Formula	Case	Functional	Remark	Result
4H-carborundum	magnesium interstitial ($\mathrm{Mg_{i}}$), 4H host, 1×10²⁰ defects per cm³ in charge state +2, scattering by free electrons and holes omitted	r2SCAN + T-matrix and Boltzmann transport	this method missed its lab check on dopants that give free carriers; the defect's scattering is probably a little low	⟨τ$_{ph}$-def⁻¹⟩ at 2 THz (IFC perturbation only) 0.053 ns⁻¹; ⟨τ$_{ph}$-def⁻¹⟩ at 3 THz (IFC perturbation only) 0.29 ns⁻¹; ⟨τ$_{ph}$-def⁻¹⟩ at 4 THz (IFC perturbation only) 0.97 ns⁻¹; ⟨τ$_{ph}$-def⁻¹⟩ at 6 THz (IFC perturbation only) 6.6 ns⁻¹; ⟨τ$_{ph}$-def⁻¹⟩ at 8 THz (IFC perturbation only) 54 ns⁻¹; ⟨τ$_{ph}$-def⁻¹⟩ at 12 THz (IFC perturbation only) 160 ns⁻¹
interstitial oxygen in amorphous indium gallium zinc oxide (In:Ga:Zn = 3:1:1)	charge state -1, O–In bond lengths 2.21, 2.25 and 2.27 Å	r²SCAN	a learned potential made the glass	Bader charge on that O atom -1.02 e
O diffusion along the symmetrical [1-10] tilt boundary (Σ = 3, (111) boundary plane) in face-centred cubic Al	-	GGA-PBEsol	the same calculation in r2SCAN missed its lab check	O_i migration barrier, [1-10] direction 0.78 eV; O_i migration barrier, [11-2] direction 0.78 eV
α-cristobalite SiO2(101) with 4.9 single silanols per nm²	reaction O-SiHCl2* + H2O + H2O → O-SiHCl(OH)* + HCl + H2O (co-reactant's ligand exchange; following O-H* + SiHCl3 → O-SiHCl2* + HCl; the grafted Si is bonded to one O of the surface), 1.63 nm² cell	ωB97M-V//r2SCAN+rVV10	r2SCAN+rVV10 missed its lab check on barriers; a higher saddle may lie on the way	activation energy from the adsorbed state 0.63 eV; apparent activation energy (TS relative to the separated reactants) -0.58 eV; reverse activation barrier measured from the adsorbed final state 0.52 eV; maximum uphill energy along the full pathway through desorption, from any state to any later one 0.87 eV